First-principles data

Calculations on S6Ti2Zr in C2/m with r²SCAN yield an electronic permittivity of 11.96.

With r²SCAN, we obtain for Al2PbS4 in Cccm an electronic permittivity of 5.94, a lowest optical vibration of 13 cm⁻¹ and a highest vibration at Γ, with the longitudinal shift of 513 cm⁻¹.

With HSE, we obtain for Cs2SbTl in Fm-3m an electronic permittivity of 19.99, a lowest optical vibration at Γ of -39 cm⁻¹ and a highest vibration at Γ, with the longitudinal shift of 84 cm⁻¹.

Calculations on C4HgN4PbS4 in I222 with r²SCAN yield an electronic permittivity of 4.10, a lowest optical vibration at Γ of 34 cm⁻¹ and a highest vibration at Γ, with the longitudinal shift of 2174 cm⁻¹.

Calculations on C2Na2O6Sr in R3 with r²SCAN yield an electronic permittivity of 2.41, a lowest optical vibration of 83 cm⁻¹, a highest vibration at Γ, with the longitudinal shift of 1561 cm⁻¹ and a polar coupling factor 1/ε∞ − 1/ε0 of 0.272.

Calculations on sodium scandium tetrafluoride (NaScF4) in P4/nbm with r²SCAN yield an electronic permittivity of 2.28, a lowest optical vibration at Γ of 40 cm⁻¹, a highest vibration at Γ, with the longitudinal shift of 603 cm⁻¹ and a mean frequency of the polar vibrations of 42 cm⁻¹.

With r²SCAN, we obtain for Cu2SiTe4Zn in Pmn21 an electronic permittivity of 10.20, a lowest optical vibration at Γ of 40 cm⁻¹ and a highest vibration at Γ, with the longitudinal shift of 357 cm⁻¹.

With r²SCAN, we obtain for CsGaO2 in Ima2 an electronic permittivity of 3.31, a lowest optical vibration at Γ of -56 cm⁻¹ and a highest vibration at Γ, with the longitudinal shift of 832 cm⁻¹.

With HSE, we obtain for delafossite CuLaO2 in R-3m an electronic permittivity of 4.00, a lowest optical vibration of 116 cm⁻¹ and a top vibration frequency of 697 cm⁻¹.

Calculations on CsMoReO7 in R3 with r²SCAN yield an electronic permittivity of 2.80, a lowest optical vibration at Γ of 42 cm⁻¹ and a highest vibration at Γ, with the longitudinal shift of 1034 cm⁻¹.

Calculations on SrPbTi2O6 in Pmc21 with r²SCAN yield an electronic permittivity of 5.93, a lowest optical vibration of 32 cm⁻¹, a highest vibration at Γ, with the longitudinal shift of 827 cm⁻¹, a largest principal refractive index of 2.48 and a largest principal Born charge of Ti of 6.60 e.

Calculations on As2PdSe6Tl2 in P-3 with r²SCAN yield an electronic permittivity of 17.30.

With r²SCAN, we obtain for zinkosite (zinc sulfate) an electronic permittivity of 2.86, a lowest optical vibration at Γ of -44 cm⁻¹ and a highest vibration at Γ, with the longitudinal shift of 1249 cm⁻¹.

Calculations on MgNa2S4Sn in I-42m with r²SCAN yield an electronic permittivity of 3.72, a lowest optical vibration at Γ of 82 cm⁻¹ and a highest vibration at Γ, with the longitudinal shift of 391 cm⁻¹.

Calculations on Na2ZnBr4 in I-42m with r²SCAN yield an electronic permittivity of 2.56.

Calculations on elpasolite CLLC with r²SCAN yield an electronic permittivity of 2.83.

With r²SCAN, we obtain for t-zirconia an electronic permittivity of 5.07, a lowest optical vibration at Γ of 102 cm⁻¹ and a highest vibration at Γ, with the longitudinal shift of 745 cm⁻¹. In experiments on it, the electronic permittivity is 4.9 (tetragonal, average over directions).

Calculations on CsO3Pa in Pm-3m with r²SCAN yield an electronic permittivity of 4.59, a lowest optical vibration at Γ of 111 cm⁻¹, a highest vibration at Γ, with the longitudinal shift of 627 cm⁻¹ and a mean frequency of the polar vibrations of 263 cm⁻¹.

Calculations on lead(II) oxide (PbO) in P4/nmm with r²SCAN yield an electronic permittivity of 5.56, a lowest optical vibration at Γ of 82 cm⁻¹, a highest vibration at Γ, with the longitudinal shift of 485 cm⁻¹ and a mean frequency of the polar vibrations of 249 cm⁻¹.

Calculations on lead chlorofluoride (PbClF) in P-62m with r²SCAN yield an electronic permittivity of 4.61.

With GGA-PBEsol, we obtain for sodium hexafluorophosphate (NaPF6) in P6322 an electronic permittivity of 1.62, a lowest optical vibration at Γ of 22 cm⁻¹ and a highest vibration at Γ, with the longitudinal shift of 886 cm⁻¹.

With r²SCAN, we obtain for thallium hexafluorogermanate (Tl2GeF6) in R3 an electronic permittivity of 2.50, a lowest optical vibration at Γ of 40 cm⁻¹ and a highest vibration at Γ, with the longitudinal shift of 617 cm⁻¹.

Calculations on Zr5Ti9S28 in P2/m with r²SCAN yield an electronic permittivity of 12.10.

With r²SCAN, we obtain for lithium cyanamide (Li2CN2) in I4/mmm an electronic permittivity of 2.64.